{"formula": "SnGa₄S₇", "sg": "Pc", "case": "Cl_{S} defect (site 4 of 7), 1 in 14", "xc": "LAK", "remark": "doubtful: it includes the strain energy of another functional's geometry", "substitution energy [eV]": 1.49}